Computed values

Within hybrid DFT (HSE06), NiSrRb2F6 in Fm-3m is found to have a maximum magnitude of the atomic-sphere moment μ(Ni) of 1.77 μ_B.
Within DFT (r2SCAN), Ag4La3Si4 in Immm is found to have an ε2^inter(3 eV) of 11 and an ε2^inter(5 eV) of 8.2.
YCe2Tl3S6 in C2/m was studied in hybrid DFT (HSE06), where its calculated smallest valence-to-conduction band separation at the same k-point equals 2.70 eV.
Within DFT (r2SCAN), Mo4Eu2O15 in P-1 is found to have a saturation magnetisation μ_0M_s of 0.43 T.
C19H14F2O5 in P-1 was studied in r2SCAN+rVV10 shifted to the HSE06 gap, where its photon energy at which the direct absorption coefficient reaches 1 μm⁻¹ equals 3.64 eV, its calculated absorption threshold measured from the band-gap energy equals 0.01 eV, its photon energy at which the direct absorption coefficient reaches 10 μm⁻¹ equals 3.67 eV, its 589 nm absorption coefficient due to k-conserving transitions equals 0.00 per μm and its maximum theoretical PV efficiency for a 0.5-micrometer-thick absorber (direct absorption only) equals 0.7 %.
Ga2Pd2Y in I4/mmm was studied in DFT (r2SCAN), where its electronic density of states at the Fermi level N(EF) equals 0.56 per eV per atom.
Within r2SCAN+rVV10, KCs2Br3 in P-3m1 is found to have a conduction-band effective mass of 0.39 mₑ.
NpOBr2 in Cm was studied in r2SCAN+rVV10, where its unsigned on-site spin magnetic moment (Np, w/ SOC) equals 2.39 μ_B.